Q: What does PET-OMAD-S (machine-learned potential) give for AlCHf2In (space group P4/mmm, no. 123)?
A: The V/N is 17 Å^3/atom.